First-principles data

formula, symmetry, system, functional, remark, result
Be2Cd3STe4, "Cm, No. 8", shear strain of +4.5% between the [010] and [100] directions, PET-OMAD-S (machine-learned potential), -, total energy per atom referenced to zero strain 2.607 meV/atom; shear stress component 0.691 GPa
BiCu2ScSe4, "Amm2, No. 38", -, PET-OMAD-S (machine-learned potential), -, lowest q = 0 optical phonon frequency ν_opt (minus sign if imaginary) 22.22 cm-1
ordered CdSe0.5Te0.5, "P-4m2, No. 115", +2% [100] uniaxial strain, PBEsol, -, volume per atom 31.3 Å^3/atom
In7Ni4Rh2Sn, "Pm, No. 6", -, r2SCAN, -, average Ni-site bond length (8 nearest neighbors) 2.652 Å
Ru2Y3Zn4, "C2/m, No. 12", -, PBEsol, -, lowest q = 0 optical phonon frequency ν_opt (minus sign if imaginary) 45.95 cm-1
AsNb, "I41md, No. 109", shear strain of +3.38% between the [001] and [110] directions, PBEsol+DMFT, -, largest long-lived d-shell local moment in the paramagnetic state 0.037 Bohr magnetons; largest instantaneous d-shell moment m_inst 1.731 Bohr magnetons
HoIO4Y2, "P4/mmm, No. 123", in the HoBi2O4I lattice, PBEsol+SOC, -, max. atomic spin moment m_s 3.714 Bohr magnetons; largest magnitude of the atomic orbital moment μ_L 3.193 Bohr magnetons
BaGa2InMg, "F222, No. 22", -, PET-OMat-S (machine-learned potential), without LO-TO splitting, highest optical phonon frequency at Γ 217 cm-1
Ag5Sc, "C2/m, No. 12", under biaxial strain of -1% in the (010) plane, HSE06, -, density of states N(E) averaged over approximately E_F ± 0.2 eV 0.387 states/eV per atom; total energy per atom referenced to zero strain 0.746 meV/atom; average of the two in-plane principal stresses (tension taken as positive) -0.555 GPa
C2InMgTa4, "P-6m2, No. 187", -, PET-OMat-S (machine-learned potential), -, isotropic shear modulus μ (Hill approximation) 87.82 GPa; E_VRH 217.8 GPa; C11 276.5 GPa; C12 86.97 GPa; C13 72.60 GPa; C33 243.6 GPa
GaPdPt2Sc4, "R-3m, No. 166", "under uniaxial strain of +1.5% in the [0001] direction, other dimensions fixed", SevenNet-0 (machine-learned potential), -, total energy per atom referenced to zero strain 1.432 meV/atom; σ_uniaxial (tensile > 0) 1.519 GPa
ordered In0.5Ga0.5As0.75Sb0.25, "Cm, No. 8", -, r2SCAN, -, volume per atom 27.2 Å^3/atom